With rev-vdW-DF2, we obtain for the dissociation step Mo(NH₂)(CO)₄(ad) → Mo(CO)₄(ad) + NH₂(ad) on β-Mo₂N(001) with mixed Mo/N termination (remark: this method missed its lab check; a ligand is bound by another atom than usual) an activation barrier from the adsorbed reactant of 0.82 eV.
Calculations on cadmium at the aluminum position in Al₇BN₈ [Cm, #8] (ordered alloy, Wyckoff position 4b, coordinated by 4 N at an average distance of 1.90 Å) with r2SCAN meta-GGA (remark: this charge state isn't settled) yield a distance from the Cd atom to its nearest neighbour, N (charge +3) of 2.04 Å, a displacement of the Cd atom from the lattice site (charge +3) of 0.32 Å, a distance from the Cd atom to its nearest neighbour, N (charge +2) of 2.06 Å, a displacement of the Cd atom from the lattice site (charge +2) of 0.40 Å, a distance from the Cd atom to its nearest neighbour, N (charge 0) of 2.15 Å and a displacement of the Cd atom from the lattice site (charge 0) of 0.08 Å.
With ωB97M-V//ωB97X-D3(BJ), we obtain for gaseous Mn(NH2)(CO)3⁺ (cation of: amidotricarbonylmanganese) (remark: a ground state's spin is unsure) a ground-state spin multiplicity of 6.
Calculations on Ruddlesden-Popper Sr5Ti4O13 with 2 La for Sr and 2 Al for Ti in 2 formula units (lowest arrangement found, stress-free, space group P-1, the ideal Ruddlesden-Popper cell's axes a ≤ b) with PBEsol on r2SCAN+rVV10 geometries (remark: not checked against measurements; its symmetry isn't settled) yield a mean Born effective charge of Sr along a of 2.48 e, a mean Born effective charge of Sr along b of 2.48 e, a mean Born effective charge of Sr along c of 2.74 e, a mean Born effective charge of La along a of 4.40 e, a mean Born effective charge of La along b of 4.40 e and a mean Born effective charge of La along c of 3.85 e.